Calculated properties

[PBEsol] hexagonal diamond Sn (space group P63/mmc): cell length a = 4.613 Å, lattice parameter c = 7.573 Å
[PBE] ordered Cd₀.₅Zn₀.₅Se (space group Cm), (010) facet, film 6.2 angstroms in thickness (remark: doubtful: it includes the strain energy of another functional's geometry): surface energy σ = 0.2 J/m^2
[PBE] ordered In₀.₅Al₀.₅N (space group I-42d): calculated largest gap near EF = 1.385 eV, calculated HOMO-LUMO energy gap ΔEHL = 1.385 eV; vs measured: In0.5Al0.5N (alloy, wurtzite, P63mc): optical gap 2.56 eV (film, sputtered on sapphire, degenerate n-type 10^20-10^21 cm-3, Burstein-Moss shifted)
[PBEsol] ordered GaP₀.₂As₀.₈ (space group Cm), Se_As center (site 1 of 4), 1 in every 20 substituted (remark: doubtful): energy of substitution = 0.2 eV
[optB86b-vdW] rock-salt ScS, (110) facet, film 7.3 angstroms in thickness (remark: doubtful: it includes the strain energy of another functional's geometry): surface energy σ = 1.3 J/m^2
[PBE] SnSc₂O₅, thin (001)-oriented layer, film thickness ~10 Å, plane indexed on the ordered lattice: valence band maximum below the vacuum level = 5.4 eV
[HSE06@PBE] MoHfO₅ (space group Cm), (010) facet, film 5.7 angstroms in thickness (remark: doubtful: the cells may differ in a second way, such as a distortion that only some of them made, so their differences needn't come from the stated change): calculated minimum direct band gap = 4.170 eV
[PBEsol] Co₄MoHf (space group F-43m), Mo_Co⁰ center, simulation box of 24 atoms: DOS within ~0.4 eV of EF = 1.444 states/eV per atom, degree of spin polarisation around EF = -0.82 %, net spin magnetic moment per cell = 0.646 μB, largest atomic spin magnetic moment = 0.067 μB
[PBE0@PBE] PbSe (space group Cmcm): calculated VBM–CBM gap = 1.7 eV; vs measured: PbSe (cubic, Fm-3m): band gap 0.28 eV (direct)
[MACE-MPA-0+D3(BJ) (machine-learned potential)] ordered W₀.₅Mo₀.₅S₁.₇₅Se₀.₂₅ (space group P3m1), P_S center (site 2 of 7), 1 in every 28 substituted: energy of substitution = 1.5 eV
[optB86b-vdW] Be₂CaAs₂ (space group P-3m1), (11-20) facet, film 9.5 angstroms in thickness (remark: doubtful: it includes the strain energy of another functional's geometry): surface energy σ = 0.9 J/m^2
[PBEsol] In₃PAs₂ (space group I-4m2), (100) facet, film 4.3 angstroms in thickness: surface energy σ = 0.5 J/m^2
[SevenNet-l3i5+D3(BJ) (machine-learned potential)] ZrO₂ (space group P4₂/nmc), (100) facet, film 3.6 angstroms in thickness: surface energy σ = 1.1 J/m^2; vs measured: ZrO2 (tetragonal, P42/nmc): mean surface energy 0.9 J/m² (powder, nanostructure, surface enthalpy, nanocrystalline, area from XRD crystallite size, oxide melt solution calorimetry)
[revPBE] InAl₅As₆ (space group Cm), (010) facet, film 18.3 angstroms in thickness: conduction band minimum below the vacuum level = 4.1 eV
[PBEsol] Al₂CuTi₃ (space group P2/m): net magnetization = 0.0 Bohr magnetons per atom
[PBEsol] Si2CGe (space group Pmn21), (100) surface, 6.5 Å film: valence band maximum below the vacuum level = 5.0 eV